DFT results

Compound, Symmetry, System, Functional, Result
cubic TiRuNiAl, "F-43m, no. 216", in the HfRuNiAl lattice, DFT-PBEsol, minimum optical phonon frequency ω_min at the Γ point (imaginary modes negative) 157.3 cm⁻¹
trigonal InGa3Te3S, "P3m1, no. 156", -, r²SCAN+D3(BJ), unit cell dimension a 4.027 Å; lattice parameter c 16.78 Å; ρ 5.205 g/cm^3; average nearest-neighbour interatomic distance 2.567 Å; shortest bond length from S to its first coordination sphere 2.560 Å; distance from S to its farthest first-shell neighbor 2.560 Å